Simulation summary

Within rev-vdW-DF2, zirconium molybdenum sulfide (ZrMo$_2$S$_8$) [P-3m1] is found to have an electron effective mass of 0.78 electron masses. Within LDA, Na$_2$H$_4$InO$_4$Br [P4/nmm] (on the lattice of Na2H4InO4Cl) is found to have an electron effective mass of 0.40 electron masses. Within PBEsol, fergusonite gadolinium niobate (remark: doubtful) is found to have an electron effective mass of 3.00 electron masses. Within vdW-DF2, AgInSe2 [P42/m] is found to have an electron effective mass of 0.39 electron masses. Within r2SCAN+D3(BJ), C$_7$H$_3$F$_2$As [P2$_1$/m] is found to have an electron effective mass of 2.82 electron masses. Within r2SCAN, ordered CsLaTe$_{0.5}$Se$_{1.5}$ [P3m1] is found to have an electron effective mass of 0.61 electron masses. lithium hexafluorostannate [P321] (+1% biaxial strain in the (10-10) plane) was studied in r2SCAN+D3(BJ)-ATM, where its electron effective mass equals 0.77 electron masses. Within LAK, C5H13Cl3N2Mg [P21] is found to have an electron effective mass of 1.11 electron masses. bismuth niobium oxide (Bi$_3$NbO$_7$) [C222$_1$] (+0.8% biaxial strain in the (010) plane) was studied in TM, where its electron effective mass equals 0.60 electron masses. Within WC, aluminum tetraoxycarbide [Cmc2$_1$] is found to have an electron effective mass of 0.38 electron masses. MgSnCl6 [R-3] was studied in PBEsol, where its electron effective mass equals 0.64 electron masses. Within LDA, ScLiO2 [P63/mmc] is found to have an electron effective mass of 0.59 electron masses.